DFT results

Within r2SCAN+rVV10, a (210)-oriented surface of FeSeS in P2$_{1}$3 (treated as non-magnetic) is found to have a surface energy σ of 1.5 J/m2.

Within PBEsol, the (210) surface of Sr2AlRhO6 in Fm-3m is found to have a surface energy σ of 1.4 J/m2.

A (100)-oriented surface of PoSe$_{3}$ in P2/m was studied in r2SCAN+rVV10, where its surface energy σ equals 0.3 J/m2.

The (102) surface of CuHgCdInS4 in I-4 was studied in r2SCAN+rVV10, where its surface energy σ equals 0.6 J/m2.

The (331) surface of La2Sn2O7 in Fd-3m was studied in r²SCAN (remark: may be polar), where its surface energy σ equals 1.4 J/m2.

A (110)-oriented surface of Si$_{2}$ON$_{2}$ in Imm2 was studied in r²SCAN, where its surface energy σ equals 2.2 J/m2.

A (10$\bar{1}$7)-oriented surface of NaInO$_{2}$ in R$\bar{3}$m was studied in r²SCAN, where its surface energy σ equals 0.9 J/m2.

A (110)-oriented surface of K$_{2}$HfO$_{3}$ in Cmcm was studied in r²SCAN, where its surface energy σ equals 0.4 J/m2.